| compound | space group | system | method | remark | result | experiment |
|---|---|---|---|---|---|---|
| Si5C3 | - | atomically thin sheet | DFT-r2SCAN | - | EA 3.30 eV | - |
| Co-Pt-Ni compound CoPt2Ni | Cmmm | - | MACE-MPA-0 (machine-learned potential) | - | modulus of rigidity (Hill average) 95.84 GPa; Hill-averaged Young's modulus 252.2 GPa; Poisson's ratio (Hill) 0.316 | - |
| In3Al5P8 | Cm | Sb substituting for P (site 8 of 8), 1 in 16 | PW91 | - | computed maximum bandgap in the neighbourhood of the Fermi energy 1.262 eV; computed energy gap between occupied and unoccupied states 1.262 eV | - |
| ordered Hf0.25Zr0.75O2 | Pmm2 | tantalum incorporated on the zirconium sublattice (Ta_{Zr}) (site 2 of 2), 1 in 6 | DFT-PBEsol | doubtful: the moment doesn't fit the electron count, so bands are partly filled on this k-mesh | total spin moment ms of the cell 0.889 Bohr magnetons; largest on-site spin moment 0.821 Bohr magnetons | - |
| Hg2SSe | P-4m2 | neutral Hg-on-S antisite, 32-atom cell, from the pure elements | DFT-PBEsol | - | defect formation enthalpy ΔHf 1.79 eV | - |
| ordered Ta0.25Nb0.75Ru(010) | Cmmm | 11.9 Å film | DFT-r2SCAN | - | workfunction 4.43 eV | - |
| WTe2 (tungsten telluride) | - | atomically thin sheet, under -0.75% of biaxial strain in its plane | WC | - | ionization energy 4.57 eV | - |
| CuGaS2 (copper gallium sulfide) | P3m1 | neutral vacant copper site (Va_{Cu}), under -4.5% of biaxial strain in the (0001) plane, 36-atom cell | DFT-PBE | - | mean radial shift ⟨Δr⟩ of the defect's first neighbours (negative if inward) -0.132 Å; maximum host-atom displacement 0.199 Å | - |
| Sr2ZrSnO6 (strontium zirconium tin oxide) | P4/mbm | - | HSE03 | - | computed direct band gap 4.070 eV | - |
| InSb3Se2Te4 | Pm | atomically thin sheet, 2 layers | DFT-HSE06 | doubtful | EA 4.39 eV | - |
| FeCo8Se6S2 | I4/mmm | - | DFT-PBE | doubtful: it includes the strain energy of another functional's geometry | ΔHf -0.27 eV per atom | - |
| InGa2Al3N6 (indium gallium aluminum nitride) | P3m1 | neutral vacant aluminum site (Va_{Al}) (site 2 of 3), 36-atom cell | DFT-PBE | - | mean radial shift ⟨Δr⟩ of the defect's first neighbours (negative if inward) 0.357 Å; maximum host-atom displacement 0.385 Å | - |
| ordered In0.5Sc0.5N(11-20) | P3m1 | 3.5 Å film | DFT-PBEsol | - | EA 2.97 eV | - |
| CdI2-type MgBr2 | - | tellurium incorporated on the bromine sublattice (Te_{Br}), under -0.5% of biaxial strain in the (0001) plane, 1 in 18 | vdW-DF-cx | - | computed maximum bandgap in the neighbourhood of the Fermi energy 3.530 eV; computed energy gap between occupied and unoccupied states 0.000 eV | undoped MgBr2 (P-3m1): band gap 8.2 eV |
| CdCl2 | P-4m2 | sheet, 4 layers | DFT (LDA) | - | ionization energy 7.97 eV | - |
| MoVS2Te2 | P3m1 | - | PBE+D3(BJ) | - | a-axis lattice constant 3.329 Å; c-axis lattice parameter 12.75 Å | - |